We ran PET-OMat-S (machine-learned potential) on NaCl-type NpAs(001) (slab thickness = 14.3 Å) and found that its surface formation energy is 0.77 J/m^2.
When the (100) surface of Pd5Au in C2/m (4.5 Å film) is calculated with EAM (force field), the surface formation energy is 1.40 J/m^2.
We ran GGA-PBEsol on the (100) surface of KAg2PSe4 in I-42m (13.7 Å film) and found that its surface formation energy is 0.16 J/m^2.
When the (101) surface of Ti5ZnSb2 in I4/mcm (9.2 Å film) is calculated with HSE06 hybrid DFT (remark: doubtful: it includes the strain energy of another functional's geometry), the surface formation energy is 1.64 J/m^2.
When MnSc2MgO6(11-20) in R-3, no. 148 (slab thickness = 5.3 Å) is calculated with r²SCAN+rVV10 (remark: doubtful: it includes the strain energy of another functional's geometry), the surface formation energy is 1.57 J/m^2.
We ran r2SCAN meta-GGA on the (010) surface of Ru3Pt2Ag in Cm (8.1 Å film) and found that its surface formation energy is 2.28 J/m^2.
We ran r2SCAN meta-GGA on the (10-10) surface of Sc4RhPt2Zn in R-3m (4.0 Å film) and found that its surface formation energy is 1.54 J/m^2.
When AlVO3(100) in P2_1/m, no. 11 (slab thickness = 19.6 Å) is calculated with GGA-PBEsol (remark: not the ground state), the surface formation energy is 1.42 J/m^2.